Calculated properties

## reaction of HBr with GaCl2(SbH2)(H2O) in water to give GaBrCl2(H2O) and SbH3, undissociated molecules at 1 mol/L in pure water, no explicit solvent
DLPNO-CCSD(T)/CBS//B3LYP-D4 plus ωB97M-V/SMD solvation results
remark: checked against only a few measurements
Gibbs energy of reaction at 25 °C: -51.7 kJ/mol

## reaction of CH3C(O)OOH with GeHF3 in water to give CH3COOH and GeF3(OH), undissociated molecules at 1 mol/L in pure water, no explicit solvent
PBE0-D3(BJ)/SMD//B3LYP-D4 results
remark: checked against only a few measurements
Gibbs energy of reaction at 25 °C: -347.3 kJ/mol

## solution-phase reaction Si(OH)2(OSiH3)(CH2CH3) + H3PO4 → Si(OH)2(CH2CH3)(OP(O)(OH)2) + SiH3(OH) (solvent: water), undissociated molecules at 1 mol/L in pure water, no explicit solvent
LC-ωPBE-D3(BJ)/SMD//B3LYP-D4 results
remark: checked against only a few measurements
Gibbs energy of reaction at 25 °C: 6.2 kJ/mol

## NH3 + Al(OH)2(OAl(OH)2(H2O))(H2O) = Al(OH)2(NH2)(H2O) + Al(OH)3(H2O) (aqueous, left to right), undissociated molecules at 1 mol/L in pure water, no explicit solvent
ωB97M-V/C-PCM//B3LYP-D4 results
remark: checked against only a few measurements
Gibbs energy of reaction at 25 °C: 21.7 kJ/mol

## formation of Sn(OH)3(OP(O)(OH)2) and Si(OH)4 from Sn(OH)3(OSi(OH)3) and H3PO4 in water, undissociated molecules at 1 mol/L in pure water, no explicit solvent
PBE0-D3(BJ)/SMD//B3LYP-D4 results
remark: checked against only a few measurements
Gibbs energy of reaction at 25 °C: -11.4 kJ/mol

## the aqueous reaction HF + H8F2O5Si5 (SMILES F[Si]1(F)O[SiH2]O[SiH2]O[SiH2]O[SiH2]O1) → SiF3(OSiH2OSiH2OSiH2OSiH2OH), undissociated molecules at 1 mol/L in pure water, no explicit solvent
PBE0-D3(BJ)/SMD//B3LYP-D4 results
remark: checked against only a few measurements; the continuum hydrates HF too weakly
Gibbs energy of reaction at 25 °C: 7.9 kJ/mol

## solution-phase reaction H3PO4 + SiH(OH)2(OSiH3) → P(O)(OH)2(OSiH(OH)2) + SiH3(OH) (solvent: water), undissociated molecules at 1 mol/L in pure water, no explicit solvent
LC-ωPBE-D3(BJ)/SMD//B3LYP-D4 results
remark: checked against only a few measurements
Gibbs energy of reaction at 25 °C: 11.7 kJ/mol

## reaction of SiH(OH)(NH2)(SiH3) with H2O in water to give Si(OH)2(NH2)(SiH3) and H2, undissociated molecules at 1 mol/L in pure water, no explicit solvent
LC-ωPBE-D3(BJ)/SMD//B3LYP-D4 results
remark: checked against only a few measurements
Gibbs energy of reaction at 25 °C: -81.5 kJ/mol